Computed values

Formula, System, Method, Remark, Si 2p binding energy shift with respect to the average in the interior of defect-free 4H-SiC [eV], "Initial-state term of the Si 2p XPS chemical shift, measured from the mean peak position within the 4H-SiC of the defect-free model [eV]", Final-state contribution to the Si 2p core-level shift relative to the mean line inside defect-free 4H-SiC [eV]
nitrogen-containing SiO₂ on the ±(0001) surfaces of 4H-SiC, "Si atom (bonded to 2 O at 1.64 Å, 1 C at 1.86 Å and 1 Si at 2.53 Å; 1.5 Å from the defect's centre; 1.0 Å into the amorphous SiO2 from the interface at the C face (000-1) of 4H-SiC) at an O vacancy (charge 0; 1.5 Å into the amorphous SiO2 from the interface at the C face (000-1) of 4H-SiC) in a stack", PBEsol ΔSCF on HSE06 geometries, atoms' shifts narrowly missed their lab check; one small model of the interface; the frozen core made Si's shifts 12% too large in test molecules; includes this model's interface dipole, 1.07, 0.70, 0.37